Computed values

Calculations on EtCpH adsorbed on Al/Ni-terminated NiAl(110) (EtCpH: 1-ethylcyclopentadiene) with detailed balance with unit sticking on rev-vdW-DF2 (remark: this method missed its lab check on binding energies) yield a log10 of the desorption rate constant in s⁻¹ (200 °C) of 10.0, a log10 of the desorption rate constant in s⁻¹ (300 °C) of 11.3 and a log10 of the desorption rate constant in s⁻¹ (400 °C) of 12.2.

With optB88-vdW//rev-vdW-DF2, we obtain for Ta(CH3)Cl(ads) on TaSi2(10-12) with Si termination (remark: the same calculation in rev-vdW-DF2 missed its lab check) a formation energy (against Ta(s), CH4(g), HCl(g) and H2(g)) of -1.21 eV.

Calculations on a defect pair of a carbon antisite on the silicon site and a boron substitutional on silicon in 4H-SiC [No. 186] (4H host, C1-symmetric defect of net charge +1) with HSE06 at r²SCAN's lattice (remark: the structure may be metastable in r2SCAN; the structure changed as it relaxed; further local modes may be missing) yield a bond length C-C (the shortest at the defect) of 1.479 Å and a mean distance from B to 3 C neighbours (for the defect's B) of 1.630 Å.

Calculations on the jump of one solute In atom into a neighboring Au vacancy in Au [Fm-3m] (2.92 Å jump with fractional vector 0, 0.5, 0.5) with RPBE + a wind-force scattering model (remark: the same calculation in r2SCAN missed its lab check) yield an electron-wind coefficient K, the wind's effective charge times the resistivity (negative if pushed along the electron flow) (current along the jump) of -156 μΩ cm.

Calculations on the O–vacancy complex in hexagonal Os [No. 194] (O adjacent to 3 Os, relative to the vacancy-free host and O2 gas) with r²SCAN+rVV10 on rescaled r²SCAN geometries (remark: not checked against measurements) yield a solution energy (without zero-point energy) of 2.35 eV and a solution energy (with zero-point energy from r2SCAN) of 2.40 eV.

Calculations on a Ga atom (neighbours O at 1.80, 1.81 and 1.87 Å; H at 1.65 Å; nearest metal Zn at 2.64 Å; 1.65 Å from the defect) at an O vacancy holding one H (charge +1; as H on metal; the missing O was bonded to 2 Ga and 2 Zn; nearest metals Ga at 1.9 Å, Zn at 2.1 Å, Zn at 2.5 Å, Ga at 3.0 Å and Zn at 3.1 Å) in amorphous In-Ga-Zn oxide (In:Ga:Zn = 1:3:6) with LAK on r²SCAN geometries (remark: such values missed their lab check; a learned potential made the glass) yield a quadrupole coupling C_Q of ⁷¹Ga of 15.4 MHz and a field-gradient asymmetry η of 0.43.

With r²SCAN, we obtain for Ru_Al at the Σ5 (310)[001] STGB of CsCl-type IrAl (most compressed Al substitutional site, solute coverage 1/0.85 nm⁻²) (remark: not checked against measurements) a segregation energy from a substitutional site in bulk IrAl (negative if bound) of -0.04 eV.

Calculations on Co migration by the vacancy mechanism in Ti5Si3 [P63/mcm] (on Ti's site, paired with a vacancy of Ti) with optB86b-vdW on r²SCAN geometries yield a magnetic moment of Co (in the lowest state) of 0.0 μB.

Calculations on the reaction O-TaCl4* + Si2H6 → O-TaHCl3* + SiH2(SiH3)Cl (ligand swap with a co-reactant; following O-H* + TaCl5 → O-TaCl4* + HCl; the grafted Ta is bonded to one O and one OH of the surface) on OH-terminated α-cristobalite SiO2(101), 4.9 single SiOH/nm² (surface supercell of 1.63 nm²) with transition-state theory on rev-vdW-DF2//r²SCAN+rVV10 (remark: not checked against measurements) yield a log10 of the rate constant of crossing the barrier in s⁻¹ (from the adsorbed state, 300 °C) of 2.7 and a log10 of the rate constant of crossing the barrier in s⁻¹ (from the adsorbed state, 400 °C) of 4.0.

Calculations on the F in-diffusion saddle point at the (110)-oriented W surface (fluorine coverage 1.8 nm⁻², connecting the most favorable sites at most 2.15 Å and 2.15–4.3 Å beneath the surface) with rev-vdW-DF2 yield a height of F above the clean surface's top atoms of -1.99 Å, a distance from F to the nearest W of 1.98 Å and a Bader charge of F of -0.83 e.

With PBE0-D3(BJ)//ωB97X-D3(BJ), we obtain for the gas-phase dissociative electron attachment e⁻ + AlMe2(OSiMe3) → AlMe(OSiMe3) + CH3⁻ (remark: not checked against measurements) a thermochemical threshold energy at 0 K of 3.46 eV.

Calculations on a molybdenum substitutional on zinc in ZnO (direction-averaged, defect charge +4, carrier-phonon scattering not included) with PBEsol (partly with r²SCAN force constants) + T-matrix and Boltzmann transport (remark: the same calculation in r2SCAN missed its lab check on dopants that give free carriers; the defect's scattering is probably a little low; the change in the bonds probably reaches beyond the atoms calculated; rough, as a distortion around the defect is nearly unstable) yield a threshold defect concentration (lowering the lattice thermal conductivity at 300 K by 10%) of 2.1e+18 cm⁻³ and a threshold defect concentration (lowering the lattice thermal conductivity at 300 K by 50%) of 4.4e+19 cm⁻³.